First-principles data

r2SCAN predicts that Zr on Al's site paired with one Al vacancy in Al$_3$Zr (zirconium trialuminide) (space group I4/mmm) (D023 structure) (remark: not checked against measurements; may not be converged with the cell's size) has a pressure derivative of the migration enthalpy, ∂H$_m$/∂p, for hops along c of 4.3 Å3, a Vineyard attempt frequency along c of 9.4 THz and an unstable-mode frequency (magnitude) at the saddle point for diffusion along [001] of 4.6 THz. r2SCAN predicts that Cu-Al divacancy in Cu3Al (space group Pmmn) (with the a axis shorter than b) (remark: not checked against measurements; its lowest form is 2 × Cu vacancy plus Cu on Al's site; a lower path may exist) has a pressure derivative of the migration enthalpy, ∂H$_m$/∂p, for hops along c of 2.9 Å3, a Vineyard attempt frequency along c of 9.7 THz and an unstable-mode frequency (magnitude) at the saddle point for diffusion along [001] of 3.6 THz. r2SCAN predicts that Ru divacancy in Ru (space group P63/mmc) (remark: not checked against measurements) has a pressure derivative of the migration enthalpy, ∂H$_m$/∂p, for hops along c of 0.1 Å3, a Vineyard attempt frequency along c of 14 THz and an unstable-mode frequency (magnitude) at the saddle point for diffusion along [001] of 2.2 THz. r2SCAN predicts that the point defect $\mathrm{v_{Si}}$ in LuSi (lutetium monosilicide) (space group Cmcm) (remark: not checked against measurements; a lower path may exist) has an activation volume for migration along the a axis of 18.7 Å3, a ν$_0$ (Vineyard), a-axis hop of 11 THz and a magnitude of the imaginary frequency at the saddle point for migration along a of 3.0 THz.